First-principles data

r2SCAN+rVV10 gives the cubic FeNi<sub>3</sub>(100)/tetragonal ZrO<sub>2</sub>(001) interface a shortest interatomic distance across the interface of 1.97 Å and an interface dipole of 0.259 eV. r2SCAN+rVV10 gives the hexagonal MgB<sub>2</sub>(0001)/rhombohedral CaSnO<sub>3</sub>(0001) interface a shortest interatomic distance across the interface of 1.90 Å and an interface dipole of 2.57 eV. r2SCAN+rVV10 gives the cubic Cu(111)/cubic ThO<sub>2</sub>(111) interface a shortest interatomic distance across the interface of 2.14 Å and an interface dipole of 1.53 eV. r2SCAN+rVV10 predicts that Fm-3m Ag(100) on I-42d AgGaS2(101) has a shortest interatomic distance across the interface of 2.64 Å and an interface dipole of -0.628 eV. r2SCAN+rVV10 predicts that the cubic HoTl(110)/tetragonal BaWO<sub>4</sub>(101) interface has a shortest interatomic distance across the interface of 2.12 Å and an interface dipole of 2.62 eV. r2SCAN+rVV10 predicts that the cubic Cu(100)/tetragonal BaHfN<sub>2</sub>(001) interface has a shortest interatomic distance across the interface of 1.87 Å. r2SCAN+rVV10 gives P-6m2 ZrTe(10-11) on P63mc ZnO(11-20) a shortest interatomic distance across the interface of 1.96 Å and an interface dipole of -1.27 eV. r2SCAN+rVV10 predicts that the orthorhombic Ni<sub>2</sub>Si(001)/cubic ZrO<sub>2</sub>(110) interface has a shortest interatomic distance across the interface of 1.75 Å and an interface dipole of 1.86 eV.